Calculated properties

We ran revPBE on high quartz (SiO2) (remark: doubtful: it includes the strain energy of another functional's geometry) and found that its energy relative to the P6522 phase is 11.35 meV/atom.